crystal  space group  system  measured  method  remark  result
Sr$_3$Hf$_2$SnO$_9$  No. 123  -  -  GLLB-SC  -  orientationally averaged effective hole mass (harmonic average) 1.948 m_0
4H-SiC  P63mc  -0.8% biaxial strain in the (0001) plane  unstrained SiC (4H, P63mc): hole mass 1 m_e (300 K)  PBE  -  orientationally averaged effective hole mass (harmonic average) 0.711 m_0; E$_{strain}$ 2.892 meV per atom; half-trace of the in-plane stress tensor (compression negative) -4.802 GPa
Ga$_2$Al$_2$SbAs$_3$  No. 42  +5.4% shear strain between [001] and [010]  -  WC  -  orientationally averaged effective hole mass (harmonic average) 0.128 m_0
lithium metaaluminate (LiAlO$_2$)  No. 92  -1.6% biaxial strain in the (001) plane  -  PBEsol  -  orientationally averaged effective hole mass (harmonic average) 2.436 m_0; E$_{strain}$ 2.661 meV per atom; half-trace of the in-plane stress tensor (compression negative) -2.278 GPa
AlTaCl$_8$  No. 3  -  -  r2SCAN+rVV10  doubtful  orientationally averaged effective hole mass (harmonic average) 5.046 m_0
Cu$_4$In$_3$AlO$_8$  No. 12  +1.5% biaxial strain in the (001) plane  -  vdW-DF-cx  doubtful  orientationally averaged effective hole mass (harmonic average) 4.059 m_0
KCsClI  No. 123  at 0.5 GPa  -  PBEsol  doubtful  orientationally averaged effective hole mass (harmonic average) 0.901 m_0
Ba$_3$HfTi$_2$O$_9$  No. 25  -0.8% biaxial strain in the (001) plane  -  r²SCAN  doubtful  orientationally averaged effective hole mass (harmonic average) 1.309 m_0
germanium disulphide (GeS$_2$)  -  sheet  -  LAK  -  orientationally averaged effective hole mass (harmonic average) 0.756 m_0
TlO$_4$Cl  No. 216  +0.75% biaxial strain in the (110) plane  -  PBE  doubtful  orientationally averaged effective hole mass (harmonic average) 3.482 m_0
ZnHgBr4  -  sheet  -  SCAN  -  orientationally averaged effective hole mass (harmonic average) 0.775 m_0
FeMg$_3$S$_8$  No. 148  -  -  PBE  -  orientationally averaged effective hole mass (harmonic average) 1.523 m_0
FeGa3  P42/mnm  -  -  r²SCAN  doubtful  orientationally averaged effective hole mass (harmonic average) 1.736 m_0
TlSe-type thallium indium telluride  -  +1.5% shear strain between [100] and [001]  -  PBE  -  orientationally averaged effective hole mass (harmonic average) 0.438 m_0; E$_{strain}$ 0.255 meV per atom; tangential stress 0.160 GPa
SnSi3O8  Immm  -  -  LDA+U  -  orientationally averaged effective hole mass (harmonic average) 1.323 m_0
GePH$_6$F  -  sheet  -  PW91  -  orientationally averaged effective hole mass (harmonic average) 3.341 m_0